* interstitial O in a-InGaZnO4 at a reduced density of 5.53 g/cm³, at a site where it sits at charge 0 as a peroxide ion, one O bonded to In at 2.29 and 2.29 Å, the other O to In at 2.12, 2.22 and 2.31 Å, E_F at the CBM, referenced to ½O2: DD-PBE0 (remark: a learned potential made the glass; not checked against measurements, and a related check on crystals missed; one site in one model; a lower form exists) E_form, charge state -2 -2.12 eV
* BHOC(CH3)(CHC(CH3)(O)) surface species on Rh(100): optB88-vdW//rev-vdW-DF2 (remark: the same calculation in rev-vdW-DF2 missed its lab check; a bond is so stretched that an adsorbate may be little more than its pieces; some starts fell apart, so it may be short-lived) formation energy relative to BH3(g), H2O(g), CH4(g) and H2(g) 1.65 eV
* SiH2I adsorbed on Ni-terminated δ-Ni2Si(100) (axes b < a < c) precovered with 5.7 I per nm², 1.05 nm² of surface per periodic cell: rev-vdW-DF2 (remark: this method missed its lab check on clean surfaces; an adsorbed state may be short-lived) E_form (ref. SiH4(g), HI(g), H2(g)) -1.54 eV
* atomic O coadsorbed with 7.8 preadsorbed Cl atoms per nm² on Ir(111), 1.03 nm² of surface per periodic cell: optB88-vdW//rev-vdW-DF2 (remark: the same calculation in rev-vdW-DF2 missed its lab check on clean surfaces; the layer rearranges into a higher form than its reference, and a lower one may exist; the search may have missed a lower arrangement of the layer) formation energy (reference species: H2O(g), H2(g)) 1.31 eV, ΔE_ads relative to the clean surface (positive = weaker adsorption) 0.92 eV
* carbon on the silicon site near the interface of SiO2 with the polar faces of 4H-SiC (model 3), 3.2 Å into the 4H-SiC from interface 1, the Si face, (0001), of 4H-SiC against SiO2, at a site bonded to 4 C, Fermi level at the VBM of 4H-SiC, against graphite and Si: HISS (remark: one site in one model; not checked against measurements) E_form(q = +1) 4.19 eV, E_form(q = 0) 4.52 eV, E_form(q = -1) 7.80 eV
* hydrogen adatom on Si-terminated NiSi2(111) bearing 15.6 preadsorbed Si atoms per square nanometre, 1.15 nm² of surface per periodic cell: optB88-vdW//rev-vdW-DF2 (remark: the same calculation in rev-vdW-DF2 missed its lab check on clean surfaces) formation energy relative to H2(g) -0.17 eV, ΔE_ads relative to the clean surface (positive = weaker adsorption) 0.14 eV
* interstitial H near the interface of HfO2/SiO2 on Si0.75Ge0.25(001) strained to Si, 0.3 Å into the amorphous SiO2 from interface 4, the lower (001) face of Si0.75Ge0.25 against SiO2, bonded to 1 O at charge +1, bonded to 1 Si at charge -1, Fermi level at the VBM of Si0.75Ge0.25, against H2 molecules: DFT-HSE06 (remark: one site in one model; its rebonding leaves an atom further out short of a bond; not checked against measurements) E_form(q = 0) 1.19 eV
* dmap adsorbed on Al/Cu-terminated η2-CuAl(001) (axes b < c < a), dmap: 1-dimethylamino-2-propoxide: rev-vdW-DF2 (remark: this method missed its lab check) formation energy relative to CH4(g), H2O(g), NH3(g) and H2(g) 2.14 eV
* an O vacancy near the interface of amorphous ZrO2 on amorphous SiO2, 4.1 Å into the amorphous SiO2 from interface 2, at a site bonded to 2 Si, Fermi level at the VBM of amorphous ZrO2, against O2 molecules: HISS (remark: one site in one model; not checked against measurements) E_form(q = +1) 4.16 eV, E_form(q = 0) 5.98 eV
* SiF2N(CH3)2–TiSi2(131) adsorption system (Strukturbericht C54 substrate, Si/Ti termination, Miller indices in the a < b < c setting): r2SCAN+rVV10//rev-vdW-DF2 (remark: the same calculation in rev-vdW-DF2 missed its lab check) formation energy referenced to gas-phase CH4, NH3, SiH4, HF and H2 -3.30 eV
* SiH3 on Co/Si-terminated CoSi(100) + 3.2 Me-amd/nm² precoverage, 1.56 nm² cell, Me-amd: N,N'-dimethylacetamidinate: r2SCAN+rVV10//rev-vdW-DF2 (remark: the same calculation in rev-vdW-DF2 missed its lab check on clean surfaces; the layer has a lower arrangement that the search missed; the slab's lower magnetic state isn't used) formation energy (reference species: SiH4(g), H2(g)) -0.94 eV
* CH3NH adsorbed on Al-terminated NiAl(100): rev-vdW-DF2 (remark: this method missed its lab check) E_form (ref. CH4(g), NH3(g), H2(g)) -0.79 eV
* O at an interstitial site near the interface between (001)-oriented bixbyite In2O3 and an amorphous Al2O3 overlayer, 0.0 Å into the amorphous Al2O3 from interface 2, bonded to 1 Al + 1 In + 1 O at charge +2, bonded to 4 In at charge -2, Fermi level at the VBM of bixbyite In2O3, against O2 molecules: DFT-HSE06 (remark: one site in one model; not converged with the cell's size; not checked against measurements) E_form(q = +2) -1.41 eV
* N replacing O near the interface between an Al2O3 overlayer and Al0.25Ga0.75N(0001), 1.1 Å into the amorphous Al2O3 from interface 2, the N face, (000-1), of Al0.25Ga0.75N against Al2O3, at a site bonded to 3 Al, Fermi level at the VBM of Al0.25Ga0.75N, against N2 molecules and O2 molecules: DFT-HSE06 (remark: one site in one model; not checked against measurements) E_form(q = +1) 3.83 eV, E_form(q = 0) 4.77 eV, E_form(q = -1) 6.92 eV
* interstitial H near the Al2O3/InP(001) interface, the InP being In-terminated, 0.3 Å into the InP from interface 2, the lower cation-terminated (001) face of InP against Al2O3, bonded to 1 O at charge +1, bonded to 1 O at charge -1, Fermi level at the VBM of InP, against H2 molecules: DFT-r2SCAN (remark: one site in one model; includes a wider rearrangement of the stack; not checked against measurements) E_form(q = +1) -1.22 eV
* Co(CH3N(CH3)CH2CHN(CH3)CH3)/CoSi2(110) (Co/Si-terminated): r2SCAN+rVV10//rev-vdW-DF2 (remark: the same calculation in rev-vdW-DF2 missed its lab check) formation energy relative to Co(s), CH4(g), NH3(g) and H2(g) 4.13 eV
* Ga on Al's site near the interface of amorphous Al2O3 on amorphous InGa3Zn2O8, 1.8 Å into the amorphous Al2O3 from interface 1, at a site bonded to 4 O, Fermi level at the VBM of amorphous InGa3Zn2O8, against α-Ga and fcc Al: DFT-HSE06 (remark: one site in one model; a hybrid's energy for a metal is a doubtful reference; not checked against measurements) E_form(q = 0) 2.75 eV
* BH2 coadsorbed with acac on Ru(10-15) (acac preadsorbed at 1.8 nm⁻²), 1.69 nm² cell, acac: acetylacetonate: r2SCAN+rVV10//rev-vdW-DF2 (remark: the same calculation in rev-vdW-DF2 missed its lab check on clean surfaces) formation energy (reference species: BH3(g), H2(g)) -3.34 eV
* Ru(acac) adsorbed on Al-terminated RuAl(100) precovered with 7.4 Al per nm², 1.61 nm² cell, acac: acetylacetonate: optB88-vdW//rev-vdW-DF2 (remark: the same calculation in rev-vdW-DF2 missed its lab check on clean surfaces; the surface itself rearranges) formation energy relative to Ru(s), CH4(g), H2O(g) and H2(g) 2.64 eV
* CHC adsorbed on the Ru/Si-terminated (110) facet of RuSi with CsCl-type structure at an Si precoverage of 14.4 per nm², 0.97 nm² of surface per periodic cell: r2SCAN+rVV10//rev-vdW-DF2 (remark: the same calculation in rev-vdW-DF2 missed its lab check on clean surfaces; an adsorbed state may be short-lived) formation energy (reference species: CH4(g), H2(g)) 3.36 eV, ΔE_ads relative to the clean surface (positive = weaker adsorption) -0.16 eV
* an O vacancy near the interface of amorphous SiO2 on monolayer MoS2, 4.1 Å into the amorphous SiO2 from interface 1, at a site bonded to 2 Si, Fermi level at the VBM of monolayer MoS2, against O2 molecules: HSE06+D3(BJ) (remark: one site in one model; not checked against measurements) E_form(q = +1) 7.08 eV, E_form(q = 0) 5.25 eV
* CCCHC(CF)O adsorbed on Al/Cu-terminated θ-CuAl2(101): rev-vdW-DF2 (remark: this method missed its lab check) formation energy relative to CH4(g), H2O(g), HF(g) and H2(g) 8.00 eV
* atomic Al adsorbed on Al/Rh-terminated RhAl(110) precovered with 8.9 O per nm², 1.01 nm² cell: RPBE//rev-vdW-DF2 (remark: the same calculation in rev-vdW-DF2 missed its lab check on clean surfaces; the surface itself rearranges; may include a further rebuilding of the surface) formation energy relative to Al(s) -2.07 eV, ΔE_ads relative to the clean surface (positive = weaker adsorption) -1.71 eV
* fluorine incorporated in place of oxygen in an amorphous oxide of In, Ga and Zn in the atomic ratio 10:1:1, O site whose first shell was In at 2.09, 2.15, 2.26 and 2.42 Å, electron chemical potential at the CBM, atomic chemical potentials set by ½F2 and ½O2: DFT-r2SCAN (remark: a learned potential made the glass; not checked against measurements; one site in one model; in a larger cell the conduction band may take its electrons; the ion has left its site, so it's more like an interstitial near a neutral vacancy) E_form, charge state -1 0.67 eV